Calculated properties

* Hg3PbTe4 [Cm]: DFT (PBEsol) density ρ 7.984 g cm⁻³, average distance from each atom to its closest neighbor 2.834 Å, a-axis lattice constant 16.40 Å, b-axis lattice constant 4.548 Å, lattice parameter c 7.515 Å, β (conventional cell) 101.7 °
* ordered Ga1.5Al0.5NAs [Cm]: DFT (PBEsol) density ρ 5.314 g cm⁻³, average distance from each atom to its closest neighbor 2.066 Å, a-axis lattice constant 11.77 Å, b-axis lattice constant 3.574 Å, lattice parameter c 6.251 Å, β (conventional cell) 100.4 °
* NaCl-type neodymium monosulfide, under uniaxial strain of -1.2% in the [001] direction: DFT (PBE) density ρ 6.114 g cm⁻³, average distance from each atom to its closest neighbor 2.857 Å, minimum distance from Nd to its nearest neighbors 2.857 Å, first-shell Nd bond distance (max.) 2.895 Å, average transverse strain 0.112 % [measured: unstrained NdS (cubic, Fm-3m): density = 6.36 g/cm³]
* ordered InGa0.5Al0.5S3 [P-6m2]: DFT (PBE) density ρ 4.016 g cm⁻³, average distance from each atom to its closest neighbor 2.461 Å, a-axis lattice constant 3.997 Å, lattice parameter c 15.50 Å, S-site bond distance averaged over the first neighbor shell 2.497 Å
* K2TaNbSe6 [Fm-3m], at 4 GPa: r2SCAN meta-GGA density ρ 5.469 g cm⁻³, average distance from each atom to its closest neighbor 2.707 Å, average distance from the Se site to its 2 nearest neighbors 2.503 Å
* PbGe3 [P-4m2]: DFT (PBEsol) density ρ 6.528 g cm⁻³, average distance from each atom to its closest neighbor 2.557 Å, a-axis lattice constant 4.218 Å, lattice parameter c 6.077 Å, average distance from the Pb site to its 4 nearest neighbors 2.693 Å
* sphalerite zinc(II) selenide, -1.5% equibiaxial strain in (001): DFT (PBE) density ρ 5.147 g cm⁻³, average distance from each atom to its closest neighbor 2.474 Å, minimum distance from Se to its nearest neighbors 2.474 Å, first-shell Se bond distance (max.) 2.474 Å, strain along the (001) plane normal 1.689 % [measured: unstrained ZnSe (F-43m): density = 5.26 g/cm³ (300 K)]
* Zn3SSe2 [P-3m1]: DFT (PBEsol) density ρ 6.106 g cm⁻³, average distance from each atom to its closest neighbor 2.579 Å, a-axis lattice constant 3.659 Å, lattice parameter c 9.055 Å, average distance from the Zn site to its 6 nearest neighbors 2.597 Å